First-principles data

r2SCAN on HSE06 geometries run on monoclinic hafnium(IV) oxide, Ca-for-Hf substitution adjacent to a N-for-O substitution (Ca_Hf–N_O), charge +2, spin 1/2, on the O site with 3 Hf at a mean 2.08 Å, about C1 symmetry, nucleus: O with 1 N at 1.36 Å, 2 Hf at 2.12 to 2.40 Å and 1 Ca at 2.29 Å, 1.36 Å from the atom with the most spin (remark: in a test radical the isotropic part was over 25% off the all-electron value) finished: isotropic hyperfine interaction with the oxygen-17 nucleus = -21.0 MHz, ¹⁷O anisotropic HFCC A_aniso (A∥ = A_iso + 2A_aniso) = -22.5 MHz